According to DFT-LDA, NbTl$_{3}$P$_{2}$Cl$_{2}$ in Fmm2 has a theoretical band gap of 0.81 eV.
According to PET-OMat-S (machine-learned potential), Ni$_{12}$PdFe$_{3}$ in P4/mmm (remark: without LO-TO splitting) has a top optical phonon of 279 cm-1.
According to HLE17, AuAl$_{3}$O$_{6}$ in P-1 (6 GPa) has a theoretical smallest direct gap of 1.929 eV.
At the MACE-MPA-0 (machine-learned potential) level, CoRuF6 in P312 shows a bulk modulus of 52 GPa.